Calculated properties

r2SCAN gives SrPa2O6 (Fddd) a theoretical band-gap energy of 3.36 eV. HSE06 predicts that Ba2Pa2O7 (R-3m) has a theoretical direct gap Eg^dir of 3.71 eV. r2SCAN+U gives MgCoF6 (R-3) a maximum on-site magnetic moment of 0.88 Bohr magnetons, a magnetization of 0.00 T and an energy of the lowest non-ferromagnetic order relative to the ferromagnetic state of 0.0 meV per magnetic atom. r2SCAN predicts that UPt2In7 (I4/mmm) has a compression modulus of 88 GPa. r2SCAN predicts that Ca3NiCrO6 (R-3c) has a theoretical density of 4.31 g/cc and an atomization energy per atom of 5.44 eV/atom. r2SCAN predicts that KAgCaF6 (R-3) has a formation energy per atom of -2.58 eV/atom. r2SCAN+rVV10 gives Fe3VS4 (Cc) a largest altermagnetic band splitting of 0.17 eV, an average AM spin splitting of 0.032 eV and an energy of the lowest non-altermagnetic order relative to the lowest altermagnetic order of 65.1 meV per magnetic atom. HSE06 gives Na3Mg2PBr4 (R-3m) a theoretical band-gap energy of 3.36 eV. rev-vdW-DF2 gives LiSn2P2 (R-3m) an atomic volume of 21.9 A^3/atom. r2SCAN+U gives olivine-type LiFeAsO4 a total magnetic moment per atom of 0.00 μ_B/atom. HSE06 gives NaLiCu2S2 (P-42m) a formation energy per atom of -0.73 eV/atom. r2SCAN predicts that RbNi4As2 (R-3m) has an atomic volume of 17.2 A^3/atom.